First-principles data

We ran rev-vdW-DF2 on the reaction TiF4* + SiI3* → TiF3* + SiFI3* on Si-terminated C54-TiSi2(111) (remark: this method missed its lab check; DFT didn't follow the whole path; further bonds break past the saddle) and found that its activation barrier from the separately adsorbed reactants is 0.88 eV.
We ran r2SCAN+rVV10 on the reaction HfCl4 → HfCl3* + Cl* at a full inhibitor layer of butylphosphonic acid (bound by BuPO3H2 + OH* → PC4H10O3* + H2O; 3.3 per nm²), less one molecule per cell, on amorphous HfO2 with 6.7 OH per nm² (1.19 nm² cell) (remark: not checked against measurements; one patch of a glass that a learned potential made) and found that its reaction energy (from the separated reactants to the adsorbed products) is -1.86 eV.
We ran DD-r2SCAN on Zn(Cu) in cuprite red copper oxide (global-minimum configuration found for each charge state) (remark: not checked against measurements) and found that its relaxation volume (charge -1, Fermi level at the valence band top) is 2.6 Å³, its relaxation volume (charge -1, Fermi level at the conduction band bottom) is -0.7 Å³, its slope of the formation energy with tensile biaxial strain in the (001) plane (charge -1, Fermi level at the valence band top, minimum over orientations) is -32 meV/%, its slope of the formation energy with tensile biaxial strain in the (001) plane (charge -1, Fermi level at the valence band top, maximum over orientations) is 8 meV/%, its slope of the formation energy with tensile strain under uniaxial stress along [110] (charge -1, Fermi level at the valence band top, minimum over orientations) is -22 meV/% and its slope of the formation energy with tensile strain under uniaxial stress along [110] (charge -1, Fermi level at the valence band top, maximum over orientations) is 4 meV/%.
When gaseous TeH(iPr) (name: hydrido(isopropyl)tellurium) is calculated with ωB97M-V without VV10//ωB97X-D3(BJ), the dipole moment is 1.49 D.
When gaseous Hhfac⁻ (doublet, anion of: hexafluoroacetylacetone (enol)) is calculated with ωB97X-D3(BJ), the O-H bond length is 1.014 Å and the C-H bond length is 1.089 Å.
We ran RPBE//rev-vdW-DF2 on the reaction SiCl3CH2CHCH2(a) → SiCl2CH2CHCH2(a) + Cl(a) on RhSi(011) in the MnP structure with Si termination (axes b < a < c) and found that its energy of the transition state relative to the gas-phase reactant is 1.23 eV.
We ran rev-vdW-DF2 on an ordered monolayer of the thiol C12H10S (R-SH → RS* + ½ H2, R = biphenyl-4-yl) on adsorbate-free Cu(111) surface (surface density 5.21 molecules per nm², 2 in each cell) (remark: without the metal adatoms that real thiolates bind) and found that its mean number of bonds to the surface is 3 per molecule and its mean bond length from the molecule's S to the surface's Cu is 2.31 Å.
We ran ωB97M-V/SMD//B3LYP-D4 on the second transition state in the aqueous cleavage of the Si-N bond of SiF3-N(SiH3)2 (a cluster model of silicon nitride) by HF with H3O⁺ (3 further explicit waters, etchant at 1 mol/L, its parts already together, associative path; at this point: H transfer) and found that its Si-N Wiberg bond order (bond to the leaving group) is 0.62, its intrinsic atomic orbital charge on the central Si is 2.02 e and its intrinsic atomic orbital charge on the leaving N is -1.22 e.
We ran PBE0-D4//rev-vdW-DF2 on the sublimation 1/2 Ta2(OiPr)8(OMe)2(s) → TaC13H31O5(g) (molecular solid, P-1, 1 f.u. per primitive cell) (remark: the same calculation in rev-vdW-DF2 missed its lab check on differences between like compounds) and found that its static sublimation energy (no vibrations) is 132.9 kJ/mol and its sublimation enthalpy at 298 K is 128.7 kJ/mol.
When the reaction HI(g) → I(surface) + 1/2 H2(g) on Al(111) surface carrying 1.2 adsorbed iodine atoms per nm², with no termination before adsorption (0.83 nm² supercell) is calculated with r2SCAN+rVV10 (remark: this method missed its lab check), the mean reaction energy (from zero up to this coverage) is -1.41 eV.
We ran ωB97M-V without VV10//ωB97X-D3(BJ) on gaseous MoF4(NH2) (name: amidotetrafluoromolybdenum) (remark: not checked against measurements) and found that its mean static electronic polarizability is 7.71 Å³.
We ran ωB97M-V//ωB97X-D3(BJ) on the gas-phase dissociation Ti(MeCp)Cl3 → Ti(MeCp)Cl2 + Cl (remark: not checked against measurements) and found that its bond dissociation energy at 0 K is 3.43 eV.
We ran HISS on oxygen interstitial close to the amorphous HfO2/amorphous In3GaZn2O8 interface (distance to interface 1 = 5.9 Å, in a-HfO2, local coordination 2 Hf + 1 O at q = +2, 3 Hf at q = -2) (remark: one site in one model; includes a wider rearrangement of the stack; the defect moves or rebonds away from this site; not converged with the cell's size; the same calculation in HSE06 missed its lab check) and found that its effective correlation energy U (charge +1) is -3.74 eV and its effective correlation energy U (charge -1) is -0.72 eV.
When 1T-Nb2CS2 (P-3m1) (r2SCAN structure) is calculated with PBEsol + Boltzmann transport with a constant relaxation time (remark: the same calculation in r2SCAN missed its lab check on Hall coefficients for a constant mean free path; without dispersion, so weakly bound layers or chains may lie too far apart; so anisotropic that a polycrystal's value can lie far from the mean; numerically unsure, as it hardly conducts in one direction), the ordinary weak-field Hall coefficient at 295 K (negative if electron-like) (field along a) is -1.36 ×10⁻¹⁰ m³/C, the ordinary weak-field Hall coefficient at 295 K (negative if electron-like) (field along c) is -3.23 ×10⁻¹⁰ m³/C and the ordinary weak-field Hall coefficient at 295 K (negative if electron-like) (averaged over directions) is -1.98 ×10⁻¹⁰ m³/C.
We ran HISS on an unsaturated bond on a Si atom bonded to three C atoms, close to the interface of SiO2 on 4H-SiC(11-20) (0.8 Å into the 4H-SiC from interface 2, total charge +1, reaction: Si-H → bare Si + H in a nearby bond) (remark: one path at one site in one model; the same calculation in HSE06 missed its lab check) and found that its energy of the transition state relative to the neutral passivated site alone and a hole at the valence edge of 4H-SiC is 2.10 eV and its energy of the final state relative to the neutral passivated site alone and a hole at the valence edge of 4H-SiC is 1.74 eV.
When the aqueous cleavage of the Si-Cl bond of Si(SiH3)3-Cl (a cluster model of silicon after a halogen's etch) by water (helped by NH4⁺) (3 further explicit waters, etchant at 1 mol/L, direct path with no adduct) is calculated with PBE0-D3(BJ)/SMD//B3LYP-D4 (remark: this method missed its lab check), the Gibbs energy barrier at 25 °C (largest rise from the reactants or any minimum reached first) is 46.1 kJ/mol and the log10 of the Eyring rate per bond in s⁻¹ (25 °C, 1 mol/L of etchant) is 4.7.
We ran PBEsol ΔSCF on HSE06 geometries on a Si atom (bonded to 3 O at 1.62 to 1.64 Å and 1 Si at 2.27 Å; 3.6 Å from the defect's centre; 1.4 Å into the amorphous SiO2 from the interface) at an O vacancy with added F (charge -1; 1.6 Å into the amorphous HfO2 from the interface) in a stack of amorphous SiO2 with an amorphous HfO2 overlayer (remark: atoms' shifts narrowly missed their lab check; one small model of the interface; includes a wider rearrangement of the stack; atoms move off their sites; the frozen core made Si's shifts 12% too large in test molecules) and found that its core-level Si 2p binding-energy shift (relative to the same atom without the defect) is -1.13 eV, its initial-state part of the Si 2p shift (relative to the same atom without the defect) is -0.83 eV and its final-state (screening) part of the Si 2p shift (relative to the same atom without the defect) is -0.30 eV.
When the reaction Co(NO)* → Co* + NO* on Si-terminated CoSi2(111) precovered with 2.7 Co per nm² (supercell area of 1.12 nm²) is calculated with rev-vdW-DF2 (remark: this method puts whole depositions too far uphill; the program warned about an electronic state), the reaction energy (each species adsorbed separately) is -0.09 eV.
We ran RPBE + transition-state theory with r2SCAN vibrations on titanium monosilicide (No. 62) (0.2 at.% Si-rich) (remark: the same calculation in r2SCAN missed its lab check on diffusion in compounds; leaves out a mechanism that could be faster; a lower path may exist) and found that its Arrhenius activation energy at 300 °C of the net-transport (not tracer) diffusivity of Ti (along a) is 3.39 eV, its log10 of the net-transport (not tracer) diffusivity of Ti in cm²/s at 100 °C (along a) is -49.4, its log10 of the net-transport (not tracer) diffusivity of Ti in cm²/s at 300 °C (along a) is -33.5 and its log10 of the net-transport (not tracer) diffusivity of Ti in cm²/s at 400 °C (along a) is -29.0.
When a two-atom system of uncharged O and Ar in free space (lowest-lying state found, unrestricted orbitals) is calculated with scalar-relativistic r2SCAN, the expectation value of S² (1.4 Å apart) is 0.00, the expectation value of S² (1.5 Å apart) is 0.00, the expectation value of S² (1.6 Å apart) is 0.00, the expectation value of S² (1.8 Å apart) is 0.00, the expectation value of S² (2 Å apart) is 2.01 and the expectation value of S² (2.2 Å apart) is 2.01.
When aqueous [Fe(C6H4NO2)(H2O)4]²⁺ (octahedral, sextet, ligand bound by 1 carboxyl O and 1 ring N; ligand, in any protonation state: picolinate) is calculated with B3LYP-D4/C-PCM with no outer waters, the highest harmonic wavenumber is 3797 cm-1.
We ran optB88-vdW//rev-vdW-DF2 on CH3C(CH2)(CH3)N* dissociation into CH3C(CH3)N* and CH2* on Mo(110) (remark: not checked against measurements) and found that its reaction energy (each species adsorbed separately) is -0.18 eV.
We ran optB88-vdW//rev-vdW-DF2 on the reaction Si2* → 2 Si* on Si-terminated NbSi2(10-12) (remark: the same calculation in rev-vdW-DF2 missed its lab check; the saddle has no imaginary mode on a rigid slab) and found that its activation barrier from the adsorbed reactant is 0.59 eV.
We ran r2SCAN+rVV10 on the band of the rock of BH2 bonded to Ge and Si (mixed with the bend of SiH bonded to three Si; one mode per cell) at the reacting site after the step BH3(g) + H* → BH2* + H2(g) (at a surface Ge atom next to Si) on H/Si(001)-(2×1) (2.4 nm² surface cell) (remark: the product may have lower forms) and found that its harmonic wavenumber is 604 cm-1 and its harmonic wavenumber with D in place of H is 474 cm-1.
We ran PBEsol (partly with r2SCAN force constants) + T-matrix and Boltzmann transport on O on P's site in zinc-blende AlP (F-43m) (charge -1, O relaxed off the site, no free-carrier scattering) (remark: the same calculation in r2SCAN missed its lab check on dopants that give free carriers; the defect's scattering is probably a little low) and found that its threshold defect concentration (lowering the lattice thermal conductivity at 300 K by 10%) is 8e+18 cm⁻³ and its threshold defect concentration (lowering the lattice thermal conductivity at 300 K by 50%) is 1.1e+20 cm⁻³.
When the gas-phase dissociative ionization e⁻ + GaMe2(NMe2) → GaMe(NMe2) + CH3⁺ + 2 e⁻ is calculated with B2GP-PLYP-D3(BJ)//ωB97X-D3(BJ) (remark: not checked against measurements), the thermochemical threshold energy at 0 K is 13.00 eV.
We ran r2SCAN+rVV10 on rescaled r2SCAN geometries on O trapped at a vacancy of Al in Ru2Al3 intermetallic (No. 139) (the lowest of the inequivalent Al sites, O next to 4 Al and 1 Ru, one Ru atom moved from its own site to a site of Al, including the vacancy's formation, O taken from H2O with release of H2, removed Al referred to the pure element) (remark: not checked against measurements) and found that its solution energy (without zero-point energy) is 3.35 eV and its solution energy (with zero-point energy from r2SCAN) is 3.12 eV.
When Te(tBu)2 adsorbed on α-cristobalite SiO2(101) with 4.9 single silanols per nm² (coverage 0.61 per nm², intact) is calculated with r2SCAN+rVV10 (remark: this method missed its lab check), the adsorption energy (negative if bound) is -0.83 eV.
We ran r²SCAN on B(Mg) in B1 magnesium monoxide (global-minimum configuration found for each charge state) (remark: not checked against measurements) and found that its relaxation volume (charge 0) is 2.4 Å³.
We ran DD-PBE0 on r2SCAN geometries on an extra Ge atom in hydrogenated amorphous silicon nitride (SiN:H) with 20% H (charge +2, Fermi level at mid-gap, mean over cells' lowest sites) (remark: not checked against measurements; the glass is a bond-switching model; the guest binds to a flaw of the glass in some cells) and found that its solution energy (against a free Ge atom) is -0.93 eV.
We ran ωB97M-V//ωB97X-D3(BJ) on the reaction GeH4(g) + Si2H6(g) → GeH3SiH3(g) + SiH4(g) (remark: not checked against measurements) and found that its activation enthalpy at 298 K (from separated reactants, singlet path) is 293.5 kJ/mol.
When the gas-phase ion-pair formation e⁻ + MgCp → Mg⁺ + Cp⁻ + e⁻ is calculated with PBE0-D3(BJ)//ωB97X-D3(BJ) (remark: not checked against measurements), the thermochemical threshold energy at 0 K is 7.83 eV.